r²SCAN run on Cd2K2STe2 (space group C2/m) finished: average Cd nearest-neighbor distance = 2.493 angstrom